First-principles data

According to HSEsol, the (001) Cs₂CaF₄ surface (I4/mmm) (22.1 Å film) has a computed band gap of 6.9 eV.

According to r²SCAN+rVV10, MgZrRh (Pnma) has a density of states within about 0.4 eV of the Fermi level of 0.592 states/eV per atom.

According to HSEsol, the (11-20) KLi₂AsBr₆ surface (R-3) (10.0 Å film) has a computed smallest direct gap of 3.388 eV.

According to GAM, the (11-20) YScCTe surface (P6₃mc) (9.2 Å film) has an electron affinity of 3.9 eV.

According to HSE06 hybrid DFT, Co-site Mg (12-fold site) in γ′-Co₄N (3.12% Mg) (remark: doubtful: the cells may be in different spin or electronic states, so their differences needn't come from the stated change) has a net spin moment of the cell of 55.25 μB and a largest spin moment on one atom of 2.128 μB.

At the GGA-PBEsol level, Ga₂SbBi (I-42d) shows a volume of 30 Å³/atom.

According to GGA-PBEsol, Zr₅Ti₂N₇ (I4/mmm) has a density of states within about 0.4 eV of the Fermi level of 0.379 states/eV per atom, a shear modulus (Hill average) of 169.3 GPa, a Young's modulus (Hill average) of 420.2 GPa, an elastic constant C11 of 488.8 GPa, an elastic constant C12 of 214.2 GPa and an elastic constant C13 of 111.8 GPa.

According to vdW-DF3-opt2, InSnAu₄Sb₂Bi₄ (Pm) (remark: doubtful: it includes the strain energy of another functional's geometry) has an energy of mixing from InAu2SbBi2 and SnAu2SbBi2 in the R3m structure of 1.500 meV/atom.